Calculated properties

When C<sub>i</sub> in alpha-Al<sub>2</sub>O<sub>3</sub> [R-3c] (charge 0, C1 symmetry, local vibrational mode: the 2nd highest of 2, an asymmetric Al-C-Al stretch) is calculated with HSE06 at r2SCAN's lattice (remark: its lab check passed, but had no case like this), the harmonic wavenumber ν̃ is 964 cm⁻¹.